- Ti5Sn2C3 in R-3m: r²SCAN resistivity times mean free path along worst axis 42.4 ×10⁻¹⁶ Ω m²
- Sc2MgAu4Zn in R-3m, #166: r²SCAN resistivity times mean free path along worst axis 10.7 ×10⁻¹⁶ Ω m²
- D022 titanium trialuminide: r²SCAN resistivity times mean free path along worst axis 14.9 ×10⁻¹⁶ Ω m²
- TaVMo6 in P4/mmm, #123: r²SCAN resistivity times mean free path along worst axis 8.66 ×10⁻¹⁶ Ω m²